crystal & space group & case & method & remark & result \\
\hline
tetragonal Ru2Al3 & I4/mmm & bismuth diffusing by the vacancy mechanism, substitutional on the Al site, paired with an Al vacancy, chemical potentials limited by the elemental phases or spontaneous vacancy formation, competing compounds neglected & PBEsol on r2SCAN geometries & the same calculation in r2SCAN missed its lab check; an upper bound; diffusion in real samples may be far faster & Q with thermal equilibrium vacancies (Ru-rich limit) 2.98 eV; Q with thermal equilibrium vacancies (Al-rich limit) 4.10 eV \\
sapphire (alumina) & - & zirconium atom occupying an aluminum lattice site neighboring a zirconium atom occupying an aluminum lattice site (Zr_{Al}–Zr_{Al}), charge +1, spin 1/2, about D3 symmetry, nucleus: Zr with 6 O at 2.02 to 2.16 Å, part of the defect and with the most spin, mean of 2 alike & HSE06 & not checked against measurements & e²qQ/h (⁹¹Zr) -20.2 MHz; asymmetry parameter η 0.00 \\
Zr substituted for one N atom 0.8 Å below the N-terminated ε-TaN(10-11) surface & - & Zr moves off-site on relaxation & r2SCAN+rVV10 on rescaled rev-vdW-DF2 geometries & the same calculation in rev-vdW-DF2 missed its lab check on pure metals; reference state: metastable, as a structure with a displaced host atom lies over 1 eV lower & energy of segregation from the corresponding site 4.8 Å deep to this site (negative if favorable) -9.24 eV \\
AbA BcB-stacked Janus bilayer MoSSe (Se-Mo-S/S-Mo-Se) & - & biaxial strain ε = -2%, site order: bottom to top, uppercase = anion & HSE06 on r2SCAN+rVV10 geometries & not checked against measurements & calculated bandgap 1.69 eV \\
3C-gallium phosphide & - & iridium atom occupying a gallium lattice site (Ir_{Ga}), energetically preferred configuration in each charge state & HSE06 & the spin is unsure; not checked against measurements & (+/0) charge transition level above the VBM 0.65 eV; pressure coefficient of the energy separation from the VBM up to the (+1/0) level -16 meV/GPa; linear pressure coefficient of E_CBM − ε(+1/0) -4 meV/GPa \\
WSe2 (tungsten diselenide) & - & Se primary knock-on atom (PKA), 2H, 3-fold W-coordinated PKA, 150 atoms, T = 0 K, r2SCAN+rVV10 lattice constants, PKA direction [-1 0.24 0.76 0.03] at 38° to a bond, impact parameter 1.0 Å on the Se atom 3.1 Å ahead, one run, E_PKA = 27.1 eV & r2SCAN molecular dynamics & - & elapsed time t at peak PE 99.5 fs; distance between the recoiling atom and its original site at the time of maximum PE 3.65 Å; minimum Se–Se distance reached in the cell 1.82 Å; closest approach between any selenium atom and any tungsten atom in the cell 1.87 Å; minimum W–W distance reached in the cell 2.73 Å \\
amorphous In-Ga-Zn oxide (In:Ga:Zn = 10:1:1) & - & O atom (of a hydroxyl; neighbours In at 2.08 Å (which has 3 O), In at 2.21 Å (6 O), In at 2.43 Å (5 O); H at 1.017 Å; 1.02 Å from the defect) at interstitial H (charge -1; as a hydroxyl; nearest metals In at 2.6 Å, In at 2.6 Å, In at 2.7 Å, In at 2.8 Å and In at 3.1 Å) & r2SCAN & not checked against measurements; a learned potential made the glass; it may ionize in a larger cell; metals trap two of the electrons, and in HSE06 such forms are almost never as stable as charge +1; without the cell's charged background, about 0.2 eV higher per unit of positive charge; with the core hole its sign may differ & initial-state O 1s binding energy relative to the average for oxygen in the defect-free film 0.64 eV; initial-state chemical shift of the O 1s XPS binding energy from the same atom's defect-free value 1.10 eV \\
T-phase (P42/nmc) Hf0.5Zr0.5O2 (101) film with 6 layers of metal ions and vacuum on both sides & - & orientation referred to a 3.6 × 3.6 × 5.2 Å cell, alternate Hf and Zr planes, clean slab, 1 Be replacing Hf and 1 O vacancy per 45 Å² lateral cell, dopants at the surface cation layer & r2SCAN+rVV10 & not checked against measurements; the doped film is only metastable & mean CN_eff(Be) 3.0; average bond length d_avg at the Be site 1.565 Å; mean QTAIM charge of Be 1.73 e; nearest oxygen vacancy–beryllium distance 3.34 Å; average change in host bond vectors far from the dopant sites 0.01 Å \\
bare Rh(111) surface & - & surface Rh atom (bonded to 9 Rh, and to C and Al of the adsorbate; 0.2 Å above the adsorbate-free surface's top heavy atom; one of 2 alike) beside the adsorbed product of the step AlMe3 → AlMe2* + Me*, adsorbed at an areal density of 1.01/nm² & r2SCAN ΔSCF on r2SCAN+rVV10 geometries & its lab check passed, but had no case like this; the product may have lower forms & binding energy of the Rh 3d5/2 photoemission line (zero at the Fermi level, calibrated using one measured line) 307.18 eV; binding energy offset of the rhodium 3d5/2 photoemission peak from the substrate's own peak -0.04 eV; Rh 3d5/2 initial-state shift vs. the substrate line -0.31 eV; Rh 3d5/2 core-level shift from the substrate line (final-state part only) 0.27 eV \\
aminated m-HfO2(001) with 3.8 bridging NH2/nm² and 3.8 bridging OH/nm² & - & O atom (bonded to Ru, and to Hf of the surface) of intact adsorbed RuO4, adsorbed at an areal density of 0.95/nm² & PBEsol ΔSCF on r2SCAN+rVV10 geometries & not checked against measurements; the surface is metastable, as it has a lower form; less sure, as electrons probably drifted into a level that the hole pulls down & E_B(O 1s) − E_B(O 1s, O bonded to Ru in RuO4 gas) -2.72 eV \\
decomposition of WOF4* to WF4* + O* over silicon-terminated tetragonal WSi2(112) with preadsorbed iodine (5.6 atoms/nm²) & - & slab area 1.24 × 10⁻¹⁴ cm² per cell & harmonic transition-state theory on rev-vdW-DF2 & this method missed its lab check on clean surfaces' barriers; the surface itself rearranges; the layer has a lower arrangement that the search missed; the layer rearranges into a higher form than its reference, and a lower one may exist; may include a further rebuilding of the surface; DFT didn't follow the whole path; may be too fast, as any rise to the separated fragments isn't counted & log10 k_fwd (s⁻¹) at 200 °C -14.3; log10 k_fwd (s⁻¹) at 300 °C -9.8; log10 k_fwd (s⁻¹) at 400 °C -6.5 \\
oxidation of the Si–Ge bond in SiH(GeH3)2-GeH3 (a cluster model of SiGe) by aqueous H2O2 in the presence of NH3 & - & 3 additional explicit water molecules, 1 M preassociated etchant, stepwise oxidation & PBE0-D3(BJ)/SMD//B3LYP-D4 & this method missed its lab check; the change with temperature is unreliable; ωB97M-V's barriers for Ge and SiGe are far above those from measured etch rates & log10 of the pseudo-first-order Eyring rate constant per bond in s⁻¹ at 80 °C and 1 mol/L preassociated etchant 0.5 \\